Calculated properties

crystal, symmetry, case, method, remark, result
SrPtGe₃, "I4mm, tetragonal", -, SOGGA, -, volume per atom 20.0 Å3/atom
Ga2AlPAs2, P3m1, +0.75% biaxial strain in the (0001) plane, DFT (r2SCAN), -, lattice strain perpendicular to the (0001) planes -0.346 %
Cu₂Ag, "Fd-3m, cubic", -, WC, "doubtful: the average over energy may be far from the value at the Fermi level itself, and can even change the other way", density of electronic states g(E) within roughly 0.2 eV on either side of the Fermi level 0.328 states/eV per atom
Ti₂TaGe, "Fm-3m, cubic", on the lattice of Ti2TaSn, DFT-PBEsol, -, "density of electronic states g(E) within roughly 0.2 eV on either side of the Fermi level 0.796 states/eV per atom; mean magnitude of the group velocity on the Fermi surface 3.147 10⁵ m/s; Drude ħω_p (rms average over x, y and z) 3.626 eV; direction-averaged ρλ 12.25 10⁻¹⁶ Ω m²"
Al₃Ge, "Pm-3m, cubic", -, HSE12, -, density of electronic states g(E) within roughly 0.2 eV on either side of the Fermi level 0.331 states/eV per atom
K2ScInO4, P2/m, -, TASK, doubtful, directional harmonic mean hole mass ⟨1/mh*⟩⁻¹ 1.421 mₑ
ordered Mg₀.₇₅Zn₀.₂₅Se, "I-42m, tetragonal", -, PET-MAD-S 1.6+D3(BJ) (machine-learned potential), -, enthalpy of formation -1.31 eV per atom
LaRh₂B₂O, "I4/mmm, tetragonal", -, vdW-DF3-opt1, -, density of electronic states g(E) within roughly 0.2 eV on either side of the Fermi level 0.354 states/eV per atom